Computed values

Task: estimate the r2SCAN result for BaReIrB2 (I-4m2).
Answer: incompressibility 103 GPa

Q: What does r2SCAN give for KAu4Ga6 (I4/mmm)?
A: The computed band gap E_g is 0.00 eV.

Task: estimate the r2SCAN result for LaBiTeO6 (P2_12_12_1).
Answer: incompressibility 81 GPa

Task: estimate the r2SCAN+rVV10 result for the Si2(CN2)N2(100) surface (Aea2).
Answer: surface energy 1.50 J/m^2

Task: estimate the r2SCAN+rVV10 result for Mg3GeSb4(BF4)4F18 (R3).
Answer: incompressibility 32 GPa

Task: estimate the vdW-DF3-opt2 result for MgN2 (R-3m).
Answer: heat of formation -0.38 eV atom⁻¹

Q: What does r2SCAN give for the anhydrous magnesium chloride(100) surface (Fd-3m)?
A: The surface energy is 0.27 J/m^2.

Q: What does HSE06 give for BeBON (R3m) (temperature: 300, grain: 20)?
A: The lattice contribution to the thermal conductivity at 300 K, maximum over all directions (Boltzmann transport, HSE06) is 534.35 W m-1 K-1, the isotopically pure mean κ_L at 300 K (HSE06, BTE) is 541.99 W m-1 K-1, the four-phonon scattering rate normalized to the total rate for heat-carrying phonons at 300 K (BTE at the HSE06 level) is 2.8 %, the cutoff MFP giving half of the total lattice thermal conductivity at 300 K by the BTE with the HSE06 hybrid functional is 159.8 nm, the BTE-calculated a-axis lattice thermal conductivity κ_L at T = 300 K at the HSE06 level is 534.35 W m-1 K-1 and the b-axis lattice thermal conductivity at 300 K (HSE06, phonon BTE) is 534.35 W m-1 K-1.

Q: What does HSE06, on the structure from r2SCAN, of the electrons alone, at long wavelengths give for scheelite lutetium lithium fluoride?
A: The n (HSE06) is 1.484 and the HSE06 birefringence is 0.025.
Measurements on LiLuF4 (I41/a) find a refractive index of 1.468 (scheelite, at 632.8 nm, in the basal plane, 300 K).

Task: estimate the HSE06 result for K2Hf3O6(O2) (Cmcm) (remark: without LO-TO splitting).
Answer: highest phonon wavenumber at q = 0 (without LO–TO splitting) 953 1/cm

Task: estimate the r2SCAN+D4, from the optical spectrum result for Y2NH2 (P-3m1).
Answer: free-carrier plasma energy 3.72 eV

Task: estimate the r2SCAN result for CsAlSi16 (Fd-3m).
Answer: heat of formation 0.01 eV atom⁻¹

Q: What does r2SCAN+rVV10 give for BaTiTeO6 (Pmc2_1)?
A: The heat of formation is -2.47 eV atom⁻¹.

Task: estimate the HSE06 result for ordered Hg0.5Cd0.5Te (P3m1).
Answer: computed smallest valence-to-conduction band separation at the same k-point 0.56 eV

Task: estimate the r2SCAN+rVV10 result for YInBi2 (P2_1/m).
Answer: mass per unit volume 8.90 g/cc, cohesive energy of the solid 3.57 eV atom⁻¹ and DOS at E_F 0.235 per eV per atom

Task: estimate the r2SCAN result for Ta16B15 (Cmm2).
Answer: G 215 GPa and Young's modulus (Y) 517 GPa